Computed values

Formula	Space group	Functional	Remark	E_form [eV per atom]
Y2InAlN4	P3m1	rSCAN	doubtful: it includes the strain energy of another functional's geometry	-1.1
SnNiMn2	F-43m	DFT-PBEsol	not the ground state	0.1
Cu4NiRu	P4/mmm	DFT (r2SCAN)	-	0.1
Hg2Zn3BeS5Se	Cm	DFT (r2SCAN)	-	-0.7
ZnAl2GeN4	I-4	DFT (LDA)	-	-1.2
Y2GaAlC	P4/mmm	vdW-DF2	-	-0.5
W2P	I4/mcm	hybrid DFT (HSE06)	-	0.0
AcNaSeTe	R3m	PET-OMat-S (machine-learned potential)	-	-1.6
ZrLaSbO6	P312	r²SCAN+D3(BJ)-ATM	-	-3.0
Hg5ZnS5Te	Cm	MS1	doubtful: it includes the strain energy of another functional's geometry	-0.2
AlCaAs	I4/mmm	optB86b-vdW	-	-0.7
Pb4SrBaAs4	P2/m	r²SCAN+rVV10	-	-0.7
ScAgGa	Imm2	optB86b-vdW	doubtful: it includes the strain energy of another functional's geometry	-0.5
Nb3Se2	I4/mmm	vdW-DF-cx	doubtful: it includes the strain energy of another functional's geometry	-0.6
Ga3AuSr	I4mm	SevenNet-l3i5 (machine-learned potential)	-	-0.5
AuCo2Fe2Ti	Imm2	TM	doubtful: it includes the strain energy of another functional's geometry	-0.2
Ni2ZrCd	P4/mmm	TPSS	-	-0.2
Cd4SSeTe2	P-42m	PBEsol+D3	-	-0.4
IrFe3Rb2As4	C222	DFT (r2SCAN)	doubtful	-0.4
YCdRbBr6	P312	PET-OMAD-S (machine-learned potential)	-	-1.7
Al3B2P5	Imm2	DFT (r2SCAN)	-	-0.4
TaB4	P63/mmc	hybrid DFT (HSE06)	doubtful: it includes the strain energy of another functional's geometry	-0.3
ZrKF5	Immm	SevenNet-0 (machine-learned potential)	-	-3.5
AlGaTi4N2	P-6m2	hybrid DFT (HSE06)	-	-1.3